DFT results

compound  symmetry  functional  result
CsMgAuSe2  Cmme, no. 67  r²SCAN+rVV10 shifted to the HSE06 gap  refractive index at long wavelengths 2.26; electronic permittivity 5.10; refractive index at 589 nm 2.38; birefringence at long wavelengths 0.084; birefringence at 589 nm 0.093; Abbe number 13
TlSrVO4  P212121  r²SCAN shifted to the HSE06 gap  refractive index at long wavelengths 2.10; electronic permittivity 4.42; refractive index at 589 nm 2.17; birefringence at long wavelengths 0.015; birefringence at 589 nm 0.016; Abbe number 23
C10H16N2S2  C2/c, no. 15  r²SCAN+rVV10 shifted to the HSE06 gap  refractive index at long wavelengths 1.80; electronic permittivity 3.23; refractive index at 589 nm 1.84; birefringence at long wavelengths 0.105; birefringence at 589 nm 0.130; Abbe number 23
TlLaTeS  R-3m, no. 166  r²SCAN shifted to the HSE06 gap with spin–orbit coupling  refractive index at long wavelengths 2.92; electronic permittivity 8.55; refractive index at 589 nm 3.64; birefringence at long wavelengths 0.034; birefringence at 589 nm 0.169; onset of direct absorption at 1 per μm 1.89 eV
LuRhF6  Fm-3m, no. 225  r²SCAN shifted to the HSE06 gap  refractive index at long wavelengths 1.51; electronic permittivity 2.29; refractive index at 589 nm 1.53; Abbe number 52; onset of direct absorption at 1 per μm 4.67 eV; calculated onset above band gap 0.26 eV
Na4MnO4  P-1  r²SCAN+U shifted to the HSE06 gap  refractive index at long wavelengths 1.76; electronic permittivity 3.09; refractive index at 589 nm 1.84; birefringence at long wavelengths 0.132; birefringence at 589 nm 0.187; onset of direct absorption at 1 per μm 2.56 eV
ZnInVF6  C2, no. 5  r²SCAN+U shifted to the HSE06 gap  refractive index at long wavelengths 1.61; electronic permittivity 2.60; refractive index at 589 nm 1.64; birefringence at long wavelengths 0.031; birefringence at 589 nm 0.040; Abbe number 26
NaCa2TiCl8  P2/m, no. 10  r²SCAN+U+rVV10 shifted to the HSE06 gap  refractive index at long wavelengths 1.74; electronic permittivity 3.02; refractive index at 589 nm 1.77; birefringence at long wavelengths 0.041; birefringence at 589 nm 0.046; Abbe number 31
Mg6ZrS8  Fm-3m  r²SCAN shifted to the HSE06 gap  refractive index at long wavelengths 2.34; electronic permittivity 5.47; refractive index at 589 nm 2.46; Abbe number 12; onset of direct absorption at 1 per μm 3.05 eV; calculated onset above band gap 0.04 eV
sodium lanthanum sulfate  P-1, no. 2  r²SCAN shifted to the HSE06 gap  refractive index at long wavelengths 1.64; electronic permittivity 2.68; refractive index at 589 nm 1.65; birefringence at long wavelengths 0.039; birefringence at 589 nm 0.041; Abbe number 84
Cs2SrBr3Cl  Immm, no. 71  r²SCAN+rVV10 shifted to the HSE06 gap  refractive index at long wavelengths 1.64; electronic permittivity 2.67; refractive index at 589 nm 1.66; birefringence at long wavelengths 0.018; birefringence at 589 nm 0.019; Abbe number 38
Ba2MnB6O12  R-3, no. 148  r²SCAN+U shifted to the HSE06 gap  refractive index at long wavelengths 1.69; electronic permittivity 2.85; refractive index at 589 nm 1.70; birefringence at long wavelengths 0.086; birefringence at 589 nm 0.089; Abbe number 64
MgCr2O(PO4)2  Pnma, no. 62  r²SCAN+U shifted to the HSE06 gap  refractive index at long wavelengths 1.78; electronic permittivity 3.16; refractive index at 589 nm 1.81; birefringence at long wavelengths 0.053; birefringence at 589 nm 0.054; Abbe number 41
FrSnAs  P63mc, no. 186  r²SCAN+rVV10 shifted to the HSE06 gap  refractive index at long wavelengths 3.32; electronic permittivity 11.0; refractive index at 589 nm 4.00; birefringence at long wavelengths 0.085; birefringence at 589 nm 0.949; onset of direct absorption at 1 per μm 0.58 eV
RbKCrO4  P21/m  r²SCAN shifted to the HSE06 gap  refractive index at long wavelengths 1.82; electronic permittivity 3.31; refractive index at 589 nm 1.87; birefringence at long wavelengths 0.032; birefringence at 589 nm 0.036; Abbe number 22
BaGa2Se4  I422, no. 97  r²SCAN+rVV10 shifted to the HSE06 gap  refractive index at long wavelengths 2.37; electronic permittivity 5.60; refractive index at 589 nm 2.49; birefringence at long wavelengths 0.161; birefringence at 589 nm 0.191; Abbe number 14
Cs3SiS3  C2/m, no. 12  r²SCAN+rVV10 shifted to the HSE06 gap  refractive index at long wavelengths 1.96; electronic permittivity 3.83; refractive index at 589 nm 2.02; birefringence at long wavelengths 0.033; birefringence at 589 nm 0.034; Abbe number 19
LiTiO2  Fddd, no. 70  r²SCAN+U shifted to the HSE06 gap  refractive index at long wavelengths 2.33; electronic permittivity 5.43; refractive index at 589 nm 2.37; birefringence at long wavelengths 0.195; birefringence at 589 nm 0.175; onset of direct absorption at 1 per μm 1.82 eV
Co2Mn3Ti(PO4)6  P1, no. 1  r²SCAN+U shifted to the HSE06 gap  refractive index at long wavelengths 1.91; electronic permittivity 3.64; refractive index at 589 nm 2.09; birefringence at long wavelengths 0.056; birefringence at 589 nm 0.251; onset of direct absorption at 1 per μm 2.35 eV
C18H10O3S3  P-1, no. 2  r²SCAN+rVV10 shifted to the HSE06 gap  refractive index at long wavelengths 2.06; electronic permittivity 4.24; refractive index at 589 nm 2.69; birefringence at long wavelengths 0.595; birefringence at 589 nm 1.893; onset of direct absorption at 1 per μm 1.95 eV
stannane  C2/c, no. 15  r²SCAN+rVV10 shifted to the HSE06 gap  refractive index at long wavelengths 1.71; electronic permittivity 2.91; refractive index at 589 nm 1.74; birefringence at long wavelengths 0.016; birefringence at 589 nm 0.018; Abbe number 31
GdYbS3  Cmcm, no. 63  r²SCAN shifted to the HSE06 gap  refractive index at long wavelengths 2.94; electronic permittivity 8.62; refractive index at 589 nm 1.81; birefringence at long wavelengths 0.183; birefringence at 589 nm 0.877; onset of direct absorption at 1 per μm 1.71 eV
ordered Cs0.5K1.5S  P-4m2, no. 115  r²SCAN+rVV10 shifted to the HSE06 gap  refractive index at long wavelengths 1.79; electronic permittivity 3.22; refractive index at 589 nm 1.87; birefringence at long wavelengths 0.005; birefringence at 589 nm 0.007; Abbe number 14
hafnium pyrophosphate  P21/c, no. 14  r²SCAN shifted to the HSE06 gap  refractive index at long wavelengths 1.60; electronic permittivity 2.56; refractive index at 589 nm 1.61; birefringence at long wavelengths 0.016; birefringence at 589 nm 0.018; Abbe number 61
CuZn2AlTe4  I-42m, no. 121  r²SCAN+rVV10 shifted to the HSE06 gap  refractive index at long wavelengths 2.77; electronic permittivity 7.69; refractive index at 589 nm 3.08; birefringence at long wavelengths 0.006; birefringence at 589 nm 0.001; onset of direct absorption at 1 per μm 2.34 eV
Cs2SeOF4  Cmcm, no. 63  r²SCAN shifted to the HSE06 gap  refractive index at long wavelengths 1.60; electronic permittivity 2.57; refractive index at 589 nm 1.62; birefringence at long wavelengths 0.059; birefringence at 589 nm 0.064; Abbe number 48
Tl2NbOF5  I4mm  r²SCAN+rVV10 shifted to the HSE06 gap  refractive index at long wavelengths 1.81; electronic permittivity 3.27; refractive index at 589 nm 1.84; birefringence at long wavelengths 0.065; birefringence at 589 nm 0.070; Abbe number 34
C14H11N2NdO11  P-1  r²SCAN+rVV10 shifted to the HSE06 gap  refractive index at long wavelengths 1.80; electronic permittivity 3.25; refractive index at 589 nm 1.86; birefringence at long wavelengths 0.403; birefringence at 589 nm 0.465; Abbe number 17
K3Bi3TiS8  R-3m, no. 166  r²SCAN+rVV10 shifted to the HSE06 gap  refractive index at long wavelengths 2.82; electronic permittivity 7.97; refractive index at 589 nm 4.20; birefringence at long wavelengths 0.598; birefringence at 589 nm 2.342; onset of direct absorption at 1 per μm 2.02 eV
BaSr2Sn3O9  C2  r²SCAN shifted to the HSE06 gap  refractive index at long wavelengths 1.95; electronic permittivity 3.80; refractive index at 589 nm 1.99; birefringence at long wavelengths 0.015; birefringence at 589 nm 0.015; Abbe number 29
NaCaIrH6  F-43m, no. 216  r²SCAN shifted to the HSE06 gap  refractive index at long wavelengths 1.94; electronic permittivity 3.77; refractive index at 589 nm 1.98; Abbe number 32; onset of direct absorption at 1 per μm 5.31 eV; calculated onset above band gap 0.49 eV
K2CaZnP2  Ibam, no. 72  r²SCAN+rVV10 shifted to the HSE06 gap  refractive index at long wavelengths 2.54; electronic permittivity 6.46; refractive index at 589 nm 2.93; birefringence at long wavelengths 0.173; birefringence at 589 nm 0.235; onset of direct absorption at 1 per μm 2.37 eV